- amorphous InGaZnO4 slab bearing 6.9 OH per square nanometer of surface, band of the O-H stretch of hydrogen-bonded OH bonded to Ga and In (one mode per cell) at the reacting site after the step O-MoO2Cl* + H2O → O-MoO2(OH)* + HCl (earlier: MoO2Cl2 binds at O-H and loses Cl as HCl), simulation cell of 1.2 nm²: rev-vdW-DF2 (remark: not checked against measurements; one small patch, and a learned potential made the glass; the product may have lower forms) absolute IR intensity A per cell (E-field perpendicular to the surface) 41 km/mol
- alpha-aluminium oxide [R-3c, rhombohedral], La_Al-Zn_Al pair, charge 0, spin 1/2, about C1 symmetry, nucleus: Al with 6 O at 1.80 to 1.98 Å, 1.97 Å from the atom with the most spin: r²SCAN on HSE06 geometries (remark: the sign means little, as η is near 1) ²⁷Al quadrupolar coupling constant 4.01 MHz
- a-InZnO (In:Zn = 1:5), O atom (bonded to 1 In and 3 Zn; 3.15 Å from the defect) at an O vacancy with one H 2.6 Å away (charge +1; as H on metal; the missing O was bonded to 1 In and 3 Zn; the metals nearest to the vacant site are Zn at 2.4 Å, Zn at 2.6 Å, Zn at 2.7 Å, In at 2.9 Å and Zn at 3.1 Å): DFT (r2SCAN) (remark: such values missed their lab check; a learned potential made the glass; includes a lasting rearrangement of the glass) ¹⁷O quadrupolar coupling constant C_Q -2.12 MHz, EFG asymmetry parameter η 0.59
- gaseous Ta(O)H, name: hydridooxotantalum: G0W0@ωB97X-D3(BJ)//ωB97X-D3(BJ) (remark: not checked against measurements; a ground state's spin is unsure) BE of occupied level 7 (levels counted from the highest, degeneracies grouped) 27.3 eV
- reaction HfH(cyclo[CCHCHCHCH])Cp(NH)* → Hf(cyclo[CCHCHCHCH])Cp(NH)* + H* on Hf/N-terminated HfN(100): harmonic transition-state theory on optB88-vdW//rev-vdW-DF2 (remark: the same calculation in rev-vdW-DF2 missed its lab check on barriers) log10 of the forward rate coefficient in s⁻¹ at 200 °C 6.3, log10 of the forward rate coefficient in s⁻¹ at 300 °C 7.5, log10 of the forward rate coefficient in s⁻¹ at 400 °C 8.3, 300 °C reverse rate constant per site at unit coverages, log10(k/s⁻¹) 10.3
- amorphous Ga-Zn oxide (Ga:Zn = 1:1), O atom (bonded to 1 Ga and 3 Zn; 3.34 Å from the defect) at an O vacancy holding one H (charge -1; as H on metal; the missing O was bonded to 2 Ga and 1 Zn; nearest metals Zn at 1.7 Å, Ga at 1.9 Å, Zn at 2.5 Å, Zn at 3.0 Å and Ga at 3.1 Å): HSE06 on r²SCAN geometries (remark: such values missed their lab check; a learned potential made the glass; metals trap two of the electrons; includes a lasting rearrangement of the glass; the sign means little, as η is near 1) ¹⁷O quadrupolar coupling constant C_Q -0.90 MHz
- amorphous oxide with a metal composition of In:Ga:Zn = 5:1:3, O atom (bonded to 2 In and 2 Zn; 2.68 Å from the defect) at interstitial H (charge -1; as a hydroxyl; nearest metals In at 2.5 Å, In at 2.5 Å, Zn at 2.5 Å, In at 2.6 Å and In at 2.7 Å): LAK on r²SCAN geometries (remark: such values missed their lab check; a learned potential made the glass; it may ionize in a larger cell; metals trap two of the electrons, and in HSE06 such forms are almost never as stable as charge +1; includes a lasting rearrangement of the glass) ¹⁷O quadrupolar coupling constant C_Q -1.84 MHz
- thermal ALD of IrAl on Al/Ir-terminated IrAl(110) from Ir(acac)3, then AlCl3, then H2, doses: 10 Pa for 2 s then 100 Pa for 10 s then 100 Pa for 10 s, with 5 s purges, acac: acetylacetonate: a mean-field microkinetic model on optB88-vdW//rev-vdW-DF2 (worse than guessing on published processes) (remark: this model missed its lab check; the model has no sink for the precursor's carbon, so any that stays limits growth; no growth of IrAl; that may be false, as this functional puts deposition too far uphill) net Al GPC at 300 °C 0.0083 atoms/nm², net Ir GPC at 300 °C 0.0083 atoms/nm²
- cubic In2O3 (Ia-3) doped with 1.9×10²¹ cm⁻³ Pb (6.25% of the In sites), r2SCAN cell dimensions of the dopant-free crystal, periodic neutral dopants on 6-coordinate sites with O ligands, local point group 2, spin-orbit effects excluded: TASK on r²SCAN geometries (remark: not checked against measurements; another form is close in energy, and other methods may prefer it; its carriers are neither clearly free nor bound) calculated average majority-spin in-gap impurity band energy relative to the VBM 2.47 eV, calculated E_bottom(in-gap impurity band, majority spin) − E_V 1.82 eV, calculated majority-spin in-gap impurity band maximum above the valence band edge 2.59 eV, fractional occupation of the majority-spin impurity band in the band gap 89 %, projection of the spin-up (majority) in-gap impurity band onto the Pb atom 35 %, contribution of the atoms neighboring Pb to the majority-spin in-gap impurity band 47 %
- reaction Ru(Me-amd)2(CO)2(g) + Al(CH3CH(CH2)CH3)3(g) → RuAl(s) + 3 CH3C(CH2)CH3(g) + 4/3 CH3CCH(g) + 4 HCN(g) + 2 CO(g) + 35/6 H2(g), Me-amd: N,N'-dimethylacetamidinate: optB88-vdW//rev-vdW-DF2 (remark: this method missed its lab check, putting depositions too far uphill) electronic energy of reaction 12.26 eV, Gibbs reaction energy at 200 °C, all gases at 1 bar each 0.63 eV, Gibbs reaction energy at 300 °C, all gases at 1 bar each -1.39 eV, Gibbs reaction energy at 400 °C, all gases at 1 bar each -3.42 eV
- Si–Si oxidation reaction between the HO2⁻ anion and the Si(OH)3–SiH(SiH3)2 molecular cluster model of silicon in water, 3 more waters included explicitly, 1 mol dm⁻³ etchant, oxidation proceeds stepwise: LC-ωPBE-D3(BJ)/SMD//B3LYP-D4 (remark: this method missed its lab check; the change with temperature is unreliable) per-bond log10 TST rate (rate in s⁻¹) for 1 M etchant at T = 80 °C 3.7
- interstitial N atom in the vicinity of the SiO2/Si3N4 interface, interface 1, 3.1 Å into a-Si3N4, charge +1: bonded to 1 N + 2 Si, charge -3: bonded to 3 Si: hybrid DFT (HSE06) (remark: one site in one model) total spin magnetic moment (q = 0) 1 μB, d_min of the N atom (bond to N, q = 0) 1.364 Å, partial charge of the nitrogen atom from intrinsic atomic orbitals, charge state 0 -0.60 e, Hirshfeld spin on the main spin-bearing atom, N, q = 0 0.54 μB
- IrSi (iridium monosilicide) [Pnma, orthorhombic], Ti_Ir, chemical potentials bounded by the elemental phases or spontaneous vacancy formation, competing compounds not considered: DFT (r2SCAN) (remark: not checked against measurements) defect formation energy of dissolved Ti, Ir-rich chemical potentials, bulk Ti reference -0.02 eV, defect formation energy of dissolved Ti, Si-rich chemical potentials, bulk Ti reference -1.48 eV
- Si–Si bond rupture in aqueous medium with OH⁻ as the etching species (silicon represented by the cluster SiH2(SiH3)–SiH3), associative path, 1 extra explicit water, 1 M etchant: DLPNO-CCSD(T)/CBS//B3LYP-D4 plus ωB97M-V/SMD solvation (remark: this method missed its lab check; the change with temperature is unreliable; the vibrations don't confirm a saddle; with so few waters the barrier may be far off) per-bond log10 TST rate (rate in s⁻¹) for 1 M etchant at T = 80 °C 6.0
- isolated Ti adatom at the A-type step (square microfacet) of Pt(111): transition-state theory on RPBE with PBEsol's prefactor (remark: the same calculation in r2SCAN+rVV10 missed its lab check on barriers; the prefactor is assumed, and may be tenfold off; only a scale, as the barrier is under 3 kT) per-path rate constant for interlayer exchange down the step at 100 °C 2.5e+11 s⁻¹, per-path rate constant for interlayer exchange down the step at 250 °C 5.6e+11 s⁻¹, per-path rate constant for interlayer exchange down the step at 400 °C 8.7e+11 s⁻¹
- wz-ZnS with a cation-site Mg concentration of 41.7%, zero stress, single Zn28Mg20S48 SQS, homogeneous polarization switching via the nonpolar h-BN-like phase: r²SCAN+rVV10 (remark: not checked against measurements) switching barrier E_b 228.7 meV per formula unit, reaction energy of polarization switching, E_final − E_initial, without dopant rearrangement -0.1 meV per formula unit
- SiBrI2 adsorbed on Si-terminated ZrSi2(021) (axes c < a < b): rev-vdW-DF2 (remark: some starts fell apart, so it may be short-lived) q_Bader(ads) -0.43 e, adsorption-induced work function change at a coverage of one adsorbate per 0.92 nm² -0.44 eV, highest harmonic vibrational frequency of the adsorbate 431 cm-1
- alpha-quartz silicon dioxide [P3221, trigonal], S_O-H_i pair, charge 0, spin 1/2, about C1 symmetry, nucleus: O with 2 Si at 1.61 Å, 2.45 Å from the atom with the most spin: hybrid DFT (HSE06) (remark: this charge is never the stable one) ¹⁷O isotropic hyperfine coupling constant -5.20 MHz, ¹⁷O dipolar hyperfine coupling T (A∥ = a_iso + 2T) -2.34 MHz, nuclear quadrupole coupling constant of ¹⁷O -5.62 MHz, EFG asymmetry parameter η 0.19, net unpaired spin inside the atomic Voronoi polyhedron 0.012 electrons, s-orbital spin population in the atom's PAW sphere 0.001 electrons
- Cl diffusion along the Σ7 (321)[-111] symmetric tilt grain boundary in bcc Mo: DFT (r2SCAN) (remark: this method missed its lab check) E_m of the Cl–vacancy complex on Mo sites, ∥ [-111] 2.23 eV, E_m of the Cl–vacancy complex on Mo sites, ∥ [1-45] 2.47 eV, migration energy of the Cl interstitial or interstitialcy along [-111] 0.65 eV, migration energy of the Cl interstitial or interstitialcy along [1-45] 3.15 eV
- adsorbate-free rutile-type SnO2(110), ordered monolayer of the thiol C7H8S (R-SH → RS* + H*, R = benzyl, H* on a surface anion), coverage 3.11 molecules nm⁻², 2 per surface cell: rev-vdW-DF2 (remark: this kind of calculation missed its lab check; sensitive to the slab's thickness; such tilts were far too large) average tail tilt angle from the surface normal 52 degrees
- gaseous SeMe(SiH3), name: methyl(silyl)selenium: G0W0@ωB97X-D3(BJ)//ωB97X-D3(BJ) BE of occupied level 1 (levels counted from the highest, degeneracies grouped) 8.8 eV, BE of occupied level 2 (levels counted from the highest, degeneracies grouped) 10.8 eV, BE of occupied level 3 (levels counted from the highest, degeneracies grouped) 12.0 eV, BE of occupied level 4 (levels counted from the highest, degeneracies grouped) 12.8 eV, BE of occupied level 5 (levels counted from the highest, degeneracies grouped) 13.1 eV, BE of occupied level 6 (levels counted from the highest, degeneracies grouped) 15.1 eV
- 4H-silicon carbide, Mg_Si-P_C pair, on the quasi-cubic site of C and the quasi-cubic site of Si, net spin 3 μB at charge +2 and 2 μB at charge +1: DD-r²SCAN (remark: the spin is unsure; such values missed their lab check) classical (Franck-Condon) emission energy for radiative electron capture at charge +2 2.86 eV, vertical photoionization energy for hole emission from charge state +2 0.64 eV
- MgO (magnesia), Ag_Mg, defect charge of -1: DFT (r2SCAN) mean Bader charge per atom for 6 O atoms lying 2.3 Å from the defect center -1.60 e, mean Bader charge per atom for 9 Mg atoms lying 3.0 Å from the defect center 1.67 e, mean Bader charge per atom for 2 Mg atoms lying 4.3 Å from the defect center 1.66 e
- (111) face of bare iridium, ordered monolayer of the alkyne C10H18 (R-C≡CH → RCC* + ½ H2, R = octyl), coverage 5.24 molecules nm⁻², 1 per surface cell: optB88-vdW on rev-vdW-DF2 geometries (remark: not checked against measurements; a thicker slab probably binds a little more strongly) SAM formation energy per molecule vs the unfunctionalized surface and gas-phase precursor (negative if exothermic) -2.11 eV